Computed values

elementary step MoOCl3* + Zn* → MoOCl2* + ZnCl* on Mo(110) by RPBE//rev-vdW-DF2 (remark: only an estimate, as no saddle converged) => activation barrier from the separately adsorbed reactants 0.62 eV
reaction Rh(cod)(Cp)* + O* → Rh(cyclo[CCHCHCHCH])(cod)* + OH* on Rh(111) precovered with 7.6 O per nm², 1.57 nm² cell, cod: 1,5-cyclooctadiene by optB88-vdW//rev-vdW-DF2 (remark: the same calculation in rev-vdW-DF2 missed its lab check on clean surfaces' barriers; the layer rearranges into a higher form than its reference, and a lower one may exist; the search may have missed a lower arrangement of the layer) => activation barrier from the separately adsorbed reactants 0.55 eV
reaction Ir(C2H4)2(acac)* + O* → Ir(CH3C(O)CC(CH3)O)(C2H4)2* + OH* on Ir(211), acac: acetylacetonate by RPBE//rev-vdW-DF2 => activation barrier from the separately adsorbed reactants 1.42 eV
the reaction cyclo[CCH(O)CH2CH2CCHCH2CH2]* + O* → cyclo[CCH(O)CH2CH2CCHCH2CH]* + OH* on Ru(0001) by RPBE//rev-vdW-DF2 => activation barrier from the separately adsorbed reactants 1.40 eV